First-principles data

formula  case  method  remark  result
gaseous ReO3(OH)  name: hydroxotrioxorhenium  ωB97M-V without VV10//ωB97X-D3(BJ)  -  electric dipole moment 3.15 D
gaseous Rh(C6H10)(C5H5) (C6H10 has SMILES C=C(C)C(=C)C)  from the crystal with space group P21/c, 4 formula units per primitive cell, hypothetical packing copied from the Co analogue  rev-vdW-DF2  -  electric dipole moment 1.09 D; mean Rh–C bond distance 2.185 Å
gaseous CuCl(PH3)  name: chloro(phosphine)copper  ωB97M-V without VV10//ωB97X-D3(BJ)  -  electric dipole moment 7.84 D
an isolated pair of neutral Zn and Kr atoms  lowest electronic state found, positive if the Kr end is positive  scalar-relativistic r2SCAN  -  μ at 2 Å separation 4.04 D; μ at 2.2 Å separation 3.31 D; μ at 2.4 Å separation 2.58 D; μ at 2.6 Å separation 1.93 D; μ at 2.8 Å separation 1.39 D; μ at 3 Å separation 0.97 D
an isolated pair of neutral Nb and Hg atoms  lowest electronic state found, positive if the Hg end is positive  scalar-relativistic r2SCAN  -  μ at 1.4 Å separation -2.06 D; μ at 1.5 Å separation -2.08 D; μ at 1.6 Å separation -1.85 D; μ at 1.8 Å separation -1.25 D; μ at 2 Å separation -0.69 D; μ at 2.2 Å separation -0.18 D
gaseous MoCl5(NHtBu)  -  PBE0-D3(BJ)  -  molecular dipole moment 5.50 D; highest occupied molecular orbital eigenvalue, ε_HOMO -8.15 eV; calculated ε_LUMO − ε_HOMO 3.11 eV; zero-point vibrational correction 381.2 kJ/mol; standard absolute molar entropy, 298 K 537 J/(mol K); harmonic wavenumber of the strongest infrared band 385 cm^-1
gaseous AlMeCl2(SMe2)  -  PBE0-D3(BJ)  -  molecular dipole moment 5.42 D; highest occupied molecular orbital eigenvalue, ε_HOMO -7.87 eV; calculated ε_LUMO − ε_HOMO 7.32 eV; zero-point vibrational correction 306.7 kJ/mol; standard absolute molar entropy, 298 K 459 J/(mol K); harmonic wavenumber of the strongest infrared band 511 cm^-1
gaseous SnH2(NCMe)  NCMe: acetonitrile  PBE0-D3(BJ)  -  molecular dipole moment 7.04 D; highest occupied molecular orbital eigenvalue, ε_HOMO -5.44 eV; calculated ε_LUMO − ε_HOMO 4.61 eV; zero-point vibrational correction 152.7 kJ/mol; standard absolute molar entropy, 298 K 352 J/(mol K); harmonic wavenumber of the strongest infrared band 1702 cm^-1
gaseous CaCp2  -  PBE0-D3(BJ)  -  molecular dipole moment 0.06 D; highest occupied molecular orbital eigenvalue, ε_HOMO -6.33 eV; calculated ε_LUMO − ε_HOMO 5.65 eV; zero-point vibrational correction 436.7 kJ/mol; standard absolute molar entropy, 298 K 405 J/(mol K); harmonic wavenumber of the strongest infrared band 780 cm^-1
free pair of neutral germanium and rhenium atoms  lowest electronic state found, positive when Re carries the partial positive charge  scalar-relativistic r2SCAN  -  μ at 0.35 Å separation 3.40 D; μ at 0.4 Å separation -2.28 D; μ at 0.45 Å separation -1.78 D; μ at 0.5 Å separation -0.99 D; μ at 0.6 Å separation 1.38 D; μ at 0.7 Å separation 0.88 D
free pair of neutral niobium and tungsten atoms  lowest electronic state found, positive when W carries the partial positive charge  scalar-relativistic r2SCAN  -  μ at 0.8 Å separation -2.21 D; μ at 0.9 Å separation -1.52 D; μ at 1 Å separation -1.57 D; μ at 1.1 Å separation -1.83 D; μ at 1.2 Å separation -2.14 D; μ at 1.3 Å separation -2.44 D
gaseous SiH2(OtBu)  name: (tert-butoxo)dihydridosilicon  ωB97M-V without VV10//ωB97X-D3(BJ)  -  electric dipole moment 1.68 D
gaseous RuH(Me-amd)2(NH2)(CO)  Me-amd: N,N'-dimethylacetamidinate  ωB97X-D3(BJ)  a species has a lower, rearranged form  electric dipole moment 3.12 D
an isolated pair of neutral N and Ni atoms  lowest electronic state found, positive if the Ni end is positive  scalar-relativistic r2SCAN  -  μ at 0.4 Å separation -1.15 D; μ at 0.45 Å separation 0.02 D; μ at 0.5 Å separation -0.35 D; μ at 0.6 Å separation -0.99 D; μ at 0.7 Å separation -1.16 D; μ at 0.8 Å separation -1.04 D
free pair of neutral molybdenum and bismuth atoms  lowest electronic state found, positive when Bi carries the partial positive charge  scalar-relativistic r2SCAN  -  μ at 0.9 Å separation 0.13 D; μ at 1 Å separation 0.03 D; μ at 1.1 Å separation -0.04 D; μ at 1.2 Å separation 0.03 D; μ at 1.3 Å separation 0.00 D; μ at 1.4 Å separation -0.11 D
an isolated pair of neutral Fe and Cs atoms  lowest electronic state found, positive if the Cs end is positive  scalar-relativistic r2SCAN  -  μ at 0.3 Å separation 1.82 D; μ at 0.35 Å separation 0.89 D; μ at 0.4 Å separation -0.33 D; μ at 0.45 Å separation -0.27 D; μ at 0.5 Å separation -0.50 D; μ at 0.6 Å separation 0.41 D